First-principles data

With r²SCAN, we obtain for an O atom (bonded to 1 In, 1 Ga and 2 Zn at 1.84 to 2.15 Å) in amorphous InGaZnO4 of low density (5.53 g/cm³) (defect-free, quenched sample 3) (remark: such values missed their lab check; a learned potential made the glass; the sign means little, as η is near 1) a quadrupole coupling C_Q of ¹⁷O of 2.65 MHz and a field-gradient asymmetry η of 0.90.